Calculated properties

Cl diffusion along the Σ5(210)[001] STGB in fcc Cu by DFT-PBEsol (remark: the same calculation in r2SCAN missed its lab check) → segregation energy, E$_{seg}$, with respect to the most stable bulk site in Cu (negative for attraction) -1.15 eV